Simulation summary

CH₂CHCCH* → CHCHCCH* + H* on Ru(101̄5) | optB88-vdW//rev-vdW-DF2 (remark: not checked against measurements) | reaction energy (each species adsorbed separately): -0.10 eV